First-principles data

Task: estimate the GGA-PBE result for C15 ScIr2 [Fd-3m].
Answer: lattice constant a 7.406 Å
In the lab, ScIr2 (Fd-3m) shows a = 7.346 Å (C15 Cu2Mg type).